{"formula": "amorphous InGaZnO4 of low density (4.75 g/cm³)", "case": "Zn atom (bonded to 5 O at 1.94 to 2.18 Å), defect-free, quenched sample 3", "xc": "DFT-r2SCAN", "remark": "such values missed their lab check; a learned potential made the glass; the sign means little, as η is near 1", "electric quadrupole interaction constant C_Q(⁶⁷Zn) [MHz]": 8.9, "asymmetry parameter of the nuclear quadrupole interaction": 0.96}
{"formula": "aqueous conversion of [LaF4(H2O)3]⁻ (distorted pentagonal bipyramidal, singlet) to [LaF4(H2O)2]⁻ (octahedral, singlet)", "case": "balanced with H2O(l)", "xc": "r²SCAN-D4/SMD//B3LYP-D4 with no outer waters", "remark": "not checked against measurements", "standard Gibbs free energy change at 25 °C [kJ mol⁻¹]": -2.3}
{"formula": "gaseous VO(OH)", "case": "name: hydroxooxovanadium", "xc": "CCSD(T)//ωB97X-D3(BJ)", "remark": "not checked against measurements", "ionisation energy (vertical) [eV]": 8.49, "adiabatic ionisation potential (AIP) [eV]": 7.93, "VEA [eV]": 1.14, "adiabatic electron affinity [eV]": 1.33, "VDE of the anion [eV]": 1.39}
{"formula": "the reaction MoOCl4* + B* → MoOCl3* + BCl* on Mo(110) precovered with 23.2 B per nm²", "case": "1.12 nm² cell", "xc": "optB88-vdW//rev-vdW-DF2", "remark": "this method puts whole depositions too far uphill; an adsorbed state may be short-lived", "ΔE_rxn (species adsorbed separately) [eV]": -1.47}
{"formula": "HfCp2Me2 adsorbed on β-Si3N4(0001) with 6.0 F and 6.0 NH per nm²", "case": "molecular adsorbate, areal density 0.67 nm⁻²", "xc": "r²SCAN+rVV10", "remark": "at best metastable, as a reacted form is lower in r2SCAN+rVV10", "substrate deformation energy E_def,sub [eV]": 0.01, "E(adsorbate in adsorbed geometry) − E(relaxed free adsorbate) [eV]": 0.02, "interaction energy of the deformed adsorbate and surface [eV]": -0.63, "nonlocal dispersion component of E_ads [eV]": -0.46}
{"formula": "C interstitial near SiO2 on polar-face 4H-SiC", "case": "0.9 Å deep in a-SiO2 on C-face 4H-SiC (000-1), interface 2, bonded to 2 O and 1 Si in charge state +1, to 2 O and 2 Si in charge state -2", "xc": "TASK", "remark": "one site in one model; includes a wider rearrangement of the stack; the defect moves or rebonds away from this site; its depth differs with its charge; the same calculation in HSE06 missed its lab check", "effective correlation energy U_eff at charge state 0 [eV]": 3.38}
{"formula": "amorphous In-Ga oxide (In:Ga = 1:1)", "case": "O atom (neighbours Ga at 1.95 Å (which has 3 O), In at 2.23 Å (6 O), In at 2.23 Å (6 O), In at 2.37 Å (6 O); 2.6 Å from the defect) at an O vacancy (charge 0; the missing O was bonded to 1 In and 2 Ga; nearest metals Ga at 1.7 Å, Ga at 1.7 Å, In at 2.5 Å, In at 2.9 Å and Ga at 3.2 Å)", "xc": "HSE06 ΔSCF on r²SCAN geometries", "remark": "not checked against measurements; a learned potential made the glass", "O 1s core-level shift (CLS) from the mean O binding energy in the pristine film [eV]": -0.31}
{"formula": "aqueous cleavage of the Si-O bond of Si(C2H5)(OH)2-OSiH3 (a cluster model of a low-k film or a silane's monolayer) by F⁻", "case": "3 extra explicit H2O, [etchant] = 1 M, associative pathway", "xc": "ωB97M-V/C-PCM//B3LYP-D4", "remark": "this method missed its lab check; the change with temperature is unreliable", "log10 of the Eyring rate constant per bond (s⁻¹) at 80 °C and 1 M etchant": 1.5}
{"formula": "a-SiCN:H with 39 at.% H (modeled as Si36N22C28H54)", "case": "reaction Si-CH3 + HCl → Si-Cl + CH4 of one molecule with one Si-CH3 bond, at one 1.87 Å bond taken as typical, where the attacked silicon bonds to 1 H and 3 C and the departing carbon to 3 H and 1 Si, making angles of 105°, 113° and 114° with the bond", "xc": "PBE0-D3(BJ) on r²SCAN+rVV10 geometries", "remark": "the glass is a bond-switching model", "calculated band gap at Γ of the host cell before the molecule is added [eV]": 5.46, "calculated Γ-point band gap of the supercell in the pre-reaction complex [eV]": 5.51, "calculated zone-centre energy gap of the cell at the product geometry [eV]": 5.46}
{"formula": "the gas-phase dissociation WCp2H⁻ → WCpH⁻ + Cp", "xc": "ωB97M-V//ωB97X-D3(BJ)", "remark": "not checked against measurements", "dissociation energy (T = 0 K) [eV]": 5.14}
{"formula": "Y substituting for Ta in amorphous Ru50Ta50", "case": "avg. over sites", "xc": "PBEsol on r²SCAN geometries", "remark": "not checked against measurements; a learned potential made the glass; only 1 site gave a value; sites were chosen for an easy hop of the host's atom", "energy gained on bringing a Ta vacancy from far away to a neighbouring site [eV]": 0.42, "migration barrier into a neighboring Ta vacancy [eV]": 0.38}
{"formula": "non-crystalline In–Ga–Zn oxide with [In]:[Ga]:[Zn] = 2:1:2", "case": "O atom (bonded to 4 Zn; 3.86 Å from the defect) at interstitial H (charge -1; as a hydroxyl; nearest metals Zn at 2.4 Å, In at 2.5 Å, Zn at 2.7 Å, Zn at 2.7 Å and In at 2.9 Å)", "xc": "DFT-r2SCAN", "remark": "not checked against measurements; a learned potential made the glass; metals trap two of the electrons, and in HSE06 such forms are almost never as stable as charge +1; includes a lasting rearrangement of the glass; without the cell's charged background, about 0.2 eV higher per unit of positive charge; with the core hole its sign may differ", "initial-state ΔBE(O 1s) vs. the O mean in the defect-free film [eV]": -0.08, "initial-state O 1s core-level binding energy shift relative to the same atom in the defect-free structure [eV]": 0.09}